Simulation summary

VW [#65], (100)-oriented surface, 13.8 Å thin film by DFT-PBEsol -> electronic density of states near the Fermi level (within about 0.2 eV) 1.014 states/eV per atom, near-EF spin polarization 20.90 %, largest atomic spin magnetic moment 1.275 μB
Y3Rh2Sn [#123] by DFT-r2SCAN -> electronic density of states near the Fermi level (within about 0.2 eV) 0.460 states/eV per atom